Computed values

With r2SCAN ΔSCF on r2SCAN+rVV10 geometries, we obtain for a surface Mo atom (bonded to O and 10 Mo, and to O of the adsorbate; 1.0 Å below the adsorbate-free surface's top heavy atom) beside intact adsorbed AlMe2(OiPr) on 0.5 ML O(3-fold hollow)/Mo(110)-(2×1) (coverage 0.89 × 10¹⁴ cm⁻²) (remark: its lab check passed, but had no case like this; at best metastable, as a reacted form is lower) a BE(Mo 3d5/2) relative to the Fermi edge with single-line experimental calibration of 228.23 eV, a Mo 3d5/2 chemical shift referenced to the substrate's own Mo 3d5/2 line of 0.34 eV, a Mo 3d5/2 core-level shift excluding final-state screening, relative to the same line of the substrate of 0.47 eV and a final-state relaxation term in BE(Mo 3d5/2) − BE(substrate Mo 3d5/2) of -0.13 eV.